{"formula": "an adlayer of atomic O on Al/Cu-terminated η2-CuAl(001) (axes b < c < a)", "case": "1.23 nm² cell", "xc": "rev-vdW-DF2", "remark": "not checked against measurements; the surface itself rearranges; at best metastable in rev-vdW-DF2; lies above a mixture of thinner and denser layers in rev-vdW-DF2", "average formation energy per adsorbate with respect to O2 gas, 6.5 adsorbates/nm² [eV]": -3.95}